Simulation summary

Task: estimate the r2SCAN+rVV10 result for TiWS2Te2 (P-6m2) (uniaxial [11-20] strain of +2%).
Answer: lowest optical phonon at the zone centre (negative if imaginary) 29.29 cm⁻¹

Task: estimate the r2SCAN+D3(BJ) result for LiAsCO (Cmcm).
Answer: hole mass (harmonic mean over directions) 0.739 m_e, shear modulus (Hill average) 8.45 GPa, Young's modulus (Hill average) 22.79 GPa and Poisson's ratio (Hill average) 0.348

Q: What does DFT-PBEsol give for HfNbMoN3 (P312)?
A: The elastic constant C33 is 771.7 GPa, the elastic constant C44 is 265.1 GPa, the Poisson's ratio (Hill average) is 0.236, the longitudinal speed of sound in a polycrystal is 7.480 km/s, the transverse speed of sound in a polycrystal is 4.398 km/s and the elastic Debye temperature is 659.2 K.

Q: What does vdW-DF-C09 give for ScPd2Zn3 (P6/mmm)?
A: The formation energy is -0.58 eV per atom.